First-principles data

With HISS, we obtain for a film, in (110) orientation, of PtZnIn (ca. 11 Å thick, outermost indium exchanged for tin) a DOS within ~0.2 eV of EF of 0.333 states/eV per atom.
Calculations on HfTiZrNi4Si4 (Imm2, No. 44) with PET-OMat-S (machine-learned potential) yield an E_form of -0.84 eV/atom.
With DFT-PBEsol, we obtain for calcite-type FeBO3 (R-3c) a highest spin magnetic moment among all atomic sites of 3.622 μB. As measured, FeBO3 (R-3c) has an ordered moment of 4.7 μB (for Fe, 77 K).
With DFT-r2SCAN, we obtain for Ti3Fe5RuSiGe2 (Cm, No. 8) a calculated bandgap energy of 0.50 eV.
Calculations on the Ti2CrCo(110) surface (Fm-3m, No. 225) (slab thickness = 8.4 Å) with MACE-MPA-0 (machine-learned potential) yield an E_surf of 2.06 J m⁻².
Calculations on the (11-20) surface of NiAgCu2Al6 (P3m1) (8.3 Å film) with r2SCAN+rVV10 yield a DOS within ~0.2 eV of EF of 0.233 states/eV per atom.
With r2SCAN+rVV10, we obtain for CoNiSi2 (P21, No. 4) (remark: doubtful: it includes the strain energy of another functional's geometry) an E_form of -0.48 eV/atom.
Calculations on the CrNiP(001) surface (Pnma, No. 62) (slab thickness = 10.0 Å) with PBEsol+DMFT (remark: not the ground state) yield a largest screened d-shell local moment in the paramagnetic phase of 3.546 μB and a highest instantaneous on-site magnetic moment of the d electrons of 3.771 μB.
With DFT-r2SCAN, we obtain for the Sc4PdGa3(110) surface (P4/mmm, No. 123) (slab thickness = 7.0 Å) an electron work function of 3.92 eV.
Calculations on the (001) face of NiSiO3 (nickel metasilicate) (C2/c, No. 15) (slab thickness = 4.9 Å) with r2SCAN+rVV10 (remark: doubtful: the cells may differ in a second way, such as a distortion that only some of them made, so their differences needn't come from the stated change) yield an ionization energy of 6.00 eV.
Calculations on Pt6PdAl (P4/mmm, No. 123) with TPSS yield a DOS within ~0.4 eV of EF of 0.928 states/eV per atom.
With vdW-DF3-opt2, we obtain for In substituting for Ga (site 2 of 5) in Ba2CuGa7 (Cmm2) (1 in 21) (remark: doubtful) a DOS within ~0.4 eV of EF of 0.360 states/eV per atom.
Calculations on Ti4N (Pm-3m) with r2SCAN+D3(BJ)-ATM yield a DOS within ~0.4 eV of EF of 0.935 states/eV per atom.
Calculations on Hf2Co4Ga3 (C2/m, No. 12) with DFT-r2SCAN yield a magnetization M of 0.16 Bohr magnetons per atom.
With DFT-r2SCAN, we obtain for the (010) surface of MgCdZnS3 (Imm2) (7.9 Å film) an E_surf of 0.54 J m⁻².
With r2SCAN+rVV10, we obtain for Ni_Ta in fergusonite lutetium orthotantalate (C2/c, No. 15) (substituted fraction x = 1/4) a substitution energy of 10.80 eV.